## Pd2Si (space group P-62m, #189), vacancy-mediated chromium diffusion, occupying the Pd lattice site, associated with a missing Pd atom
r²SCAN results
remark: not checked against measurements
vacancy–solute binding energy, positive for attraction: 0.01 eV

## (Sr, Zr) co-substituted perovskite BaTiO3 (6 Sr on Ba sites and 6 Zr on Ti sites per 8 formula units), a single unstressed quasirandom cell of Cc symmetry, pseudocubic lattice parameters a ≤ b ≤ c
r2SCAN+rVV10 results
remark: not checked against measurements
a-axis length: 4.074 Å
cell parameter along the b axis: 4.074 Å
unit-cell edge length c: 4.089 Å
formula unit volume Vfu: 67.86 Å^3

## β-Ga2O3, (S_O–H_i) defect complex, 3-coordinate O site, mean O–Ga bond length 1.91 Å, spin-only moments 0 μB (charge +3) and 1 μB (charge +2)
HSE results
remark: a lower electronic state was found; one charge is never the lowest (negative U); the pair isn't bound at some charges; such values missed their lab check
reorganization energy in charge state +3, from the optimized geometry of charge state +2: 2.86 eV

## CH3 on dmap-precovered (2.2 nm⁻²) Al-terminated θ-CuAl2(001), 1.83 nm² cell, dmap: 1-dimethylamino-2-propoxide
rev-vdW-DF2 results
remark: the surface itself rearranges
shortest interfacial C–Al bond, adsorbate C to surface Al: 2.04 Å
C–H bond length in the adsorbate: 1.10 Å

## anatase TiO2 (I41/amd) with Sn at 3.12% of the Ti positions and a dopant density of 9.1 × 10²⁰ /cm³, periodic neutral impurities, r2SCAN lattice of the undoped host, spin-orbit coupling neglected
LAK on r2SCAN geometries results
remark: the same calculation in HSE06 missed its lab check
calculated change in Eg with doping (host-like valence edge to host-like conduction edge): 0.051 eV

## C (space group Fd-3m), Mg on C's site next to O on C's site, in its lowest form at each charge
HSE results
(-1/-2) charge transition level above the VBM at -1.5% hydrostatic volume change: 3.966 eV
(-1/-2) charge transition level above the VBM at +1.5% hydrostatic volume change: 3.952 eV
charge transition level ε(-1/-2) relative to the VBM at -2% biaxial strain in the (001) plane, most favorable defect orientation: 3.635 eV
charge transition level ε(-1/-2) relative to the VBM at +2% biaxial strain in the (001) plane, most favorable defect orientation: 3.599 eV
Fermi level above EV at which the stable charge state changes between -1 and -2, for the lowest-energy defect orientation at -1% strain under uniaxial stress along [110]: 3.841 eV
Fermi level above EV at which the stable charge state changes between -1 and -2, for the lowest-energy defect orientation at +1% strain under uniaxial stress along [110]: 3.857 eV

## Sb on the Si site at the (114)[1-10] symmetric tilt grain boundary in C11b WSi2, solute on the Si site 1.7 Å away from the interface plane, boundary area of 0.82 nm² per solute atom
r²SCAN results
remark: not checked against measurements
ΔE_seg from a substitutional site in bulk WSi2 (negative = attractive): -0.34 eV

## (0001) surface of hexagonal La2O3, initially bare, after adsorbing 11.6 HCl per square nanometre, removal of one surface atom as H2O(g), simulation cell with a 1.20 nm² cross-section parallel to the surface
RPBE//r2SCAN+rVV10 results
remark: not checked against measurements; a rebuilt layer, which a real surface needn't reach; an upper bound
lowest-energy removal cost among the sites examined, any ligands taken off the surface: 0.59 eV

## hafnium interstitial in amorphous WSi2, relaxed from the largest voids, site-averaged
r²SCAN results
remark: not checked against measurements; a learned potential made the glass
formation energy in the Hf-rich limit (bulk Hf reference): -1.23 eV

## reactant complex of the gas-phase abstraction W((CH3)3CN)2(N(CH3)2)2 + H → W(CH3C(CH2)(CH3)N)((CH3)3CN)(N(CH3)2)2 + H2, doublet state
PBE0-D3(BJ)//ωB97X-D3(BJ) results
remark: not checked against measurements
ΔH_298 with respect to the isolated reactants: -40.2 kJ/mol

## zinc-blende GaAs (space group F-43m), interstitial Au, charge +1, no free-carrier scattering
HSE06 (partly with r2SCAN force constants) + T-matrix and Boltzmann transport results
remark: the same calculation in r2SCAN missed its lab check on dopants that give free carriers; the defect's scattering is probably a little low; rough, as an atom is too loosely held to be harmonic
critical defect concentration for a 10% drop in κL at 300 K: 2.3e+18 per cm³
critical defect concentration for a 50% drop in κL at 300 K: 4.9e+19 per cm³

## 2H-AlN, (Hf_Al–Sc_Al) defect complex, charge -1, spin 1, about Cs symmetry, nucleus: Al with 4 N at 1.88 to 1.90 Å, 5.39 Å from the atom with the most spin, mean of 2 alike
PBEsol on HSE06 geometries results
²⁷Al CQ: 1.82 MHz
∫(ρ↑ − ρ↓) dV over the atom's Voronoi cell: 0.003 electrons

## bare GaN (10-10) substrate, Cl atom (bonded to Cl) of intact adsorbed Cl2, adsorption density 1.01 nm⁻²
HSE06 ΔSCF on r2SCAN+rVV10 geometries results
remark: not checked against measurements; at best metastable, as a reacted form is lower; less sure, as electrons probably drifted into a level that the hole pulls down
Cl 2p3/2 binding energy shift relative to Cl bonded to Cl in gas-phase Cl2: -5.37 eV

## gaseous TiF3, name: titanium trifluoride
G0W0@ωB97X-D3(BJ)//ωB97X-D3(BJ) results
remark: not checked against measurements
binding energy of occupied level 1 counted down from the HOMO, degenerate levels counted once: 9.7 eV
binding energy of occupied level 2 counted down from the HOMO, degenerate levels counted once: 15.2 eV
binding energy of occupied level 3 counted down from the HOMO, degenerate levels counted once: 15.5 eV
binding energy of occupied level 4 counted down from the HOMO, degenerate levels counted once: 16.3 eV
binding energy of occupied level 5 counted down from the HOMO, degenerate levels counted once: 36.1 eV

## 2H-WS2 (space group P63/mmc) with Sb replacing 2.08% of the S atoms (7.7×10²⁰ cm⁻³), bulk layered material, ordered neutral dopants, lattice constants fixed at pristine r2SCAN+rVV10 values, SOC neglected
LAK on r2SCAN+rVV10 geometries results
remark: the same calculation in HSE06 missed its lab check
m*h,opt: 0.890 m₀
unscreened Drude plasma energy: 1.09 eV

## H-covered Ge(001)-2×1, reaction SiHCl3(g) + H* → SiHCl2* + HCl(g) (exchange with a surface group; the two bonds swap partners) at a surface Ge atom, 2.56 nm² cell
transition-state theory on ωB97M-V//r2SCAN+rVV10 results
remark: not checked against measurements
log rate (base 10, s⁻¹ per free site) with the gas at 1 Torr as the initial state, at 300 °C: -12.1
log rate (base 10, s⁻¹ per free site) with the gas at 1 Torr as the initial state, at 400 °C: -9.9
log rate (base 10, s⁻¹ per free site) with the gas at 1 Torr as the initial state, at 500 °C: -8.3
log10 of the surface reaction rate constant in s⁻¹, starting from the adsorbed state, at 300 °C: -4.1
log10 of the surface reaction rate constant in s⁻¹, starting from the adsorbed state, at 400 °C: -1.6
log10 of the surface reaction rate constant in s⁻¹, starting from the adsorbed state, at 500 °C: 0.3